Calculated properties

compound; system; method; remark; highest harmonic vibrational frequency [1/cm]
[ReO₂(O₂)(OH)(H₂O)](aq); "roughly octahedral, singlet, ligand bound by 2 O; ligand, in any protonation state: peroxide"; B3LYP-D4/C-PCM with no outer waters; -; 3822
[Al(C₄H₅NO₄)(H₂O)₃]⁺ in aqueous solution; "octahedral, singlet, ligand bound by 1 amine N and 2 carboxyl O; ligand, in any protonation state: L-aspartate"; B3LYP-D4/C-PCM with no outer waters; -; 3807
C₅H₆N monocation in an aqueous medium; "singlet; ligand, in any protonation state: pyridine"; B3LYP-D4/C-PCM with no outer waters; -; 3528
aqueous [PtCl(OH)4(H2O)]⁻; octahedral, singlet; B3LYP-D4/C-PCM with no outer waters; -; 3781
aqueous [TiOCl2(OH)2]²⁻; distorted trigonal bipyramidal, singlet; B3LYP-D4/C-PCM with no outer waters; -; 3802
[Zn(SO₃)(H₂O)₅](aq); "octahedral, singlet, ligand bound by 1 O; ligand, in any protonation state: sulfite"; B3LYP-D4/C-PCM with no outer waters; -; 3827
[WOF₃(OH)(H₂O)](aq); S = 0 state in a distorted octahedral environment; B3LYP-D4/C-PCM with no outer waters; -; 3807
[Ge(C₂H₅O₂)(OH)₃](aq); "tetrahedral, singlet, ligand bound by 1 alcohol O, protonated at alcohol O; ligand, in any protonation state: ethylene glycol"; B3LYP-D4/C-PCM with no outer waters; -; 3795
[Ga(C₆H₅O)(H₂O)₅]²⁺(aq); "octahedral, singlet, ligand bound by 1 phenolic O; ligand, in any protonation state: phenolate"; B3LYP-D4/C-PCM with no outer waters; -; 3802
[PtCl₅(OH)]²⁻ anion in water; singlet state, octahedral geometry; B3LYP-D4/C-PCM with no outer waters; -; 3755
[SnF(OH)₃(H₂O)₂](aq); singlet state, octahedral geometry; B3LYP-D4/C-PCM with no outer waters; -; 3805
[Hf(C₂H₃O₂)₂(OH)₂(H₂O)₂](aq); "pentagonal bipyramidal, singlet, ligand bound by 3 carboxyl O; ligand, in any protonation state: acetate"; B3LYP-D4/C-PCM with no outer waters; -; 3838
[YCl₂(H₂O)₆]⁺ in aqueous solution; triangular dodecahedron, spin multiplicity 1; B3LYP-D4/C-PCM with no outer waters; -; 3838
aqueous species Y(NH₃)(H₂O)₇³⁺; SAPR-8, S = 0; B3LYP-D4/C-PCM with no outer waters; -; 3834
aqueous [Ta(SO3)(OH)3(H2O)]; "distorted octahedral, singlet, ligand bound by 2 O; ligand, in any protonation state: sulfite"; B3LYP-D4/C-PCM with no outer waters; -; 3810
aqueous [Al(NO3)(OH)(H2O)4]⁺; "octahedral, singlet, ligand bound by 1 O; ligand, in any protonation state: nitrate"; B3LYP-D4/C-PCM with no outer waters; -; 3855
[Te(OH)₃(H₂O)₂]⁺ in aqueous solution; distorted square-pyramidal environment, total spin 0; B3LYP-D4/C-PCM with no outer waters; -; 3819
aqueous [Fe(C3H3O4)(H2O)5]²⁺; "octahedral, sextet, ligand bound by 1 carboxyl O, protonated at carboxyl O; ligand, in any protonation state: malonate"; B3LYP-D4/C-PCM with no outer waters; -; 3800
aqueous [Ru(NH2OH)3(H2O)3]³⁺; "octahedral, doublet, ligand bound by 2 O on N and 1 amine N, protonated at O on N and amine N ×2; ligand, in any protonation state: hydroxylamine"; B3LYP-D4/C-PCM with no outer waters; -; 3800
aqueous [CeF₇]³⁻ ion; capped octahedral, singlet; B3LYP-D4/C-PCM with no outer waters; -; 441
[Au(C₃H₄N₂)(OH)(H₂O)₂]²⁺(aq); "square planar, singlet, ligand bound by 1 ring N, protonated at ring N; ligand, in any protonation state: pyrazole"; B3LYP-D4/C-PCM with no outer waters; -; 3734
[Ni(H₂NSO₃)(H₂O)₅]⁺ in aqueous solution; "octahedral, triplet, ligand bound by 1 amide N; ligand, in any protonation state: sulfamate"; B3LYP-D4/C-PCM with no outer waters; a structure keeps a stray imaginary mode; 3821
[La(C₄H₄O₆)(H₂O)₇]⁺ in aqueous solution; "capped square antiprismatic, singlet, ligand bound by 2 carboxyl O, protonated at alcohol O ×2; ligand, in any protonation state: L-tartrate"; B3LYP-D4/C-PCM with no outer waters; -; 3841
[In(NCS)(H₂O)₅]²⁺(aq); "octahedral, singlet, ligand bound by 1 N; ligand, in any protonation state: thiocyanate"; B3LYP-D4/C-PCM with no outer waters; -; 3796
aqueous [MoO3F2(H2O)]²⁻; distorted octahedral, singlet; B3LYP-D4/C-PCM with no outer waters; -; 3825
aqueous [Fe(C2F3O2)(H2O)5]²⁺; "octahedral, sextet, ligand bound by 1 carboxyl O; ligand, in any protonation state: trifluoroacetate"; B3LYP-D4/C-PCM with no outer waters; -; 3796
[Ir(NO₃)(H₂O)₅]²⁺(aq); "octahedral, singlet, ligand bound by 1 O; ligand, in any protonation state: nitrate"; B3LYP-D4/C-PCM with no outer waters; -; 3754
aqueous C6H14NO4⁺; "singlet, protonated at alcohol O ×2, amine N and carboxyl O; ligand, in any protonation state: bicinate"; B3LYP-D4/C-PCM with no outer waters; -; 3778
[Ge(C₂H₄NO₂)(OH)₃(H₂O)](aq); "distorted octahedral, singlet, ligand bound by 1 amine N and 1 carboxyl O; ligand, in any protonation state: glycinate"; B3LYP-D4/C-PCM with no outer waters; -; 3820
aqueous [Zr(C5H7O2)(OH)(H2O)4]²⁺; "pentagonal bipyramidal, singlet, ligand bound by 2 carbonyl O; ligand, in any protonation state: acetylacetonate"; B3LYP-D4/C-PCM with no outer waters; -; 3862
[Cd(C₂O₄)(H₂O)₄](aq); "octahedral, singlet, ligand bound by 2 carboxyl O; ligand, in any protonation state: oxalate"; B3LYP-D4/C-PCM with no outer waters; -; 3828
aqueous [Au(OH)4]⁻; square planar, singlet; B3LYP-D4/C-PCM with no outer waters; -; 3776